Computed values

crystal & system & method & remark & activation barrier (from the adsorbed state) [eV] & transition-state energy (relative to the separated reactants) [eV] & reverse barrier (from the adsorbed products) [eV] & overall barrier (largest rise from any state to a later one, desorption included) [eV] \\
\hline
F-terminated α-quartz SiO2(0001) (9.7 F/nm²) & etch step (*O)SiF3 + FNO(g) → *ONO + SiF4(g) (FNO breaking the last Si-O back bond; once the site has reacted with 1 HF), 1.44 nm² supercell & HSE06-D3(BJ)//r²SCAN+rVV10 & r2SCAN+rVV10 missed its lab check on barriers; a lower path may exist & 1.22 & 1.07 & 1.32 & 1.22 \\